First-principles data

Calculations on Cs3YF6 (110) (I4/mmm) (outermost layer a half layer of Cs, subsurface 2 F, from the bulk band edges) with r²SCAN yield an ionization potential of 6.22 eV.
Calculations on Bi6Cr2O15 (100) (Ccc2) (outermost layer a half layer of O, subsurface O and O, from the bulk band edges) with HSE06 yield an ionization potential of 7.42 eV.
With r²SCAN, we obtain for a (10-10) slab of potassium hexafluoroiridate(IV) (K2IrF6) (P-3m1) (outermost layer KF, subsurface 2 F, from the bulk band edges) an ionization potential of 5.09 eV.
Calculations on a (010) slab of vanadium oxytrifluoride (VOF3) (P2_1/c) (outermost layer O, subsurface F and F, from the bulk band edges) with HSE06 yield an ionization potential of 11.16 eV.
With HSE06, we obtain for BeCdSn2As4 (101) (I-4) (outermost layer a half layer of Cd, subsurface As, from the bulk band edges) an ionization potential of 5.00 eV.
With HSE06, we obtain for alpha-mercury sulfide (10-10) (outermost layer a half layer of S, subsurface Hg, from the bulk band edges) an ionization potential of 6.44 eV. As measured, HgS (phase not stated) has an ionisation energy of 5.9 eV (photoelectric threshold).
Calculations on GeBr2F10 (010) (P2_1/c) (outermost layer F, subsurface F and Br, from the bulk band edges) with HSE06 yield an ionization potential of 9.43 eV.
Calculations on Ba2BiAlS5 (011) (Pnma) (outermost layer BaS, subsurface BiS2, from the bulk band edges) with HSE06 yield an ionization potential of 5.40 eV.
Calculations on In3AlSb4 (210) (P-43m) (outermost layer Sb, subsurface InAl, from the bulk band edges) with r2SCAN+rVV10 yield an ionization potential of 4.51 eV.
With HSE06, we obtain for Ca5Sn2As6 (100) (Pbam) (outermost layer a half layer of Ca, subsurface As, from the bulk band edges) an ionization potential of 3.35 eV.
With HSE06, we obtain for BeCdSn2P4 (001) (I-4) (outermost layer a half layer of P, subsurface BeSn, from the bulk band edges) an ionization potential of 5.68 eV.
With r²SCAN, we obtain for the (100) surface of BaCaGa4O8 (Imm2) (ending in BaCaO2 over O, from the bulk band edges) an ionization potential of 5.74 eV.
With HSE06, we obtain for the (001) surface of Ba2SiTe4 (P21/m) (ending in Ba over Te, from the bulk band edges) an ionization potential of 4.18 eV.
Calculations on Ba3Sr3As2P4 (11-20) (P-62m) (outermost layer a half layer of Sr, subsurface 2 Sr, from the bulk band edges) with r2SCAN+rVV10 yield an ionization potential of 2.38 eV.
Calculations on Cd4TeSe3 (100) (P-43m) (outermost layer a half layer of Cd, subsurface TeSe, from the bulk band edges) with r2SCAN+rVV10 yield an ionization potential of 5.49 eV.
Calculations on the (20-1) surface of La3ONSe2 (C2/m) (ending in O over La, from the bulk band edges) with HSE06 yield an ionization potential of 4.89 eV.